Calculated properties

Formula & Symmetry & Method & Remark & ΔE relative to the Pmma configuration [meV atom⁻¹] \\
\hline
SnSi & I212121 & PET-OMat-S (machine-learned potential) & - & -27.35 \\
ordered Si0.5Ge0.5 & C2/c, monoclinic & GFN1-xTB (tight binding) & - & -1.892 \\
TaSbO5 & Amm2, orthorhombic & HSE03 & doubtful: it includes the strain energy of another functional's geometry & -4.445 \\